SiO₂(101) surface (α-cristobalite) bearing 4.9 OH/nm² as single silanols, reaction O-SiH(NMe2)2* + H → O-Si(NMe2)2* + H2 (hydrogen abstraction by a radical; following O-H* + SiH(NMe2)3 → O-SiH(NMe2)2* + HNMe2; the grafted Si is bonded to one O of the surface), 1.63 nm² cell by rev-vdW-DF2//r2SCAN+rVV10 (remark: not checked against measurements) -> Ea from the adsorbed state -0.03 eV, transition state energy with respect to the isolated reactants -0.09 eV, Ea,rev (from adsorbed products) 0.64 eV, ΔE‡_overall, largest rise from any state to a subsequent one, desorption step included 0.05 eV
H-saturated Si(100)-(2×1) dimer surface, one H per dimer atom, reaction Si-H* + Sn(NMe2)4 → Si-Sn(NMe2)3* + HNMe2 (ligand exchange on a hydrogen-ended surface), 1.18 nm² cell by HSE06-D3(BJ)//r2SCAN+rVV10 with a ωB97M-V cluster correction (remark: not checked against measurements) -> Ea from the adsorbed state 0.75 eV, transition state energy with respect to the isolated reactants -0.02 eV, Ea,rev (from adsorbed products) 1.36 eV, ΔE‡_overall, largest rise from any state to a subsequent one, desorption step included 0.75 eV
(100) surface of Si₀.₅Ge₀.₅ in the 2×1 reconstruction with one H at each end of every dimer, etch step (*Ge)(*GeH)(*Si)SiF + HF(g) + H2O(g) → (*GeH)(*Si)SiF2 + *GeH + H2O(g) (HF breaking the Si-Ge back bond, with H2O as the proton's relay), at the Si that starts bonded to F at 1.61, Si at 2.36, Ge at 2.39 and Ge at 2.46 Å, whose 2.39 Å bond breaks, 1.22 nm² cell by HSE06-D3(BJ)//r2SCAN+rVV10 with a ωB97M-V cluster correction (remark: r2SCAN+rVV10 missed its lab check on barriers; a higher saddle may lie on the way; one random arrangement of the alloy; the saddle covers only a later part of the step) -> Ea (from the adsorbed state) 1.23 eV, barrier height relative to the separated reactants 0.43 eV
OH/NH-terminated β-Si₃N₄(0001) (6.0 OH/nm², 6.0 NH/nm²), etch step (*N)2(*NH)SiF + HF(g) → (*N)2SiF2···*NH2 (HF adding across the Si-N back bond (to *NH), with a neighbouring group of the surface as the proton's relay), 1.50 nm² cell by r2SCAN+rVV10 (remark: this method missed its lab check on barriers; the surface is metastable, as it has a lower form) -> Ea (from the adsorbed state) 1.21 eV, barrier height relative to the separated reactants 0.64 eV, reverse barrier height 0.45 eV
TiN(111) capped by 1 ML O in the next-layer N positions, with one in three O bearing H, reaction O-H* + MoCl5 → O-MoCl4* + HCl at a full inhibitor layer of trimethoxy(propyl)silane (bound by Si(nPr)(OMe)3 + H* → SiC5H13O2* + CH4O; 1.8 per nm²), less one molecule per cell,, 1.62 nm² cell by rev-vdW-DF2//r2SCAN+rVV10 (remark: not checked against measurements; the adsorbed precursor is ionized, so this holds only at about one per cell) -> activation barrier relative to the adsorbed state 0.85 eV
a-Al₂O₃ (7.2 OH/nm²), reaction C11H19O2* + H* → Hthd at a full inhibitor layer of 2,2,6,6-tetramethyl-3,5-heptanedione (enol) (bound by Hthd + OH* → C11H19O2* + H2O; 1.8 per nm²), 1.11 nm² cell by HSE06-D3(BJ)//r2SCAN+rVV10 (remark: r2SCAN+rVV10 missed its lab check on layers' densities and losses; crowded by its periodic images; one patch of a glass that a learned potential made; the slab has a lower form) -> kinetic barrier 1.41 eV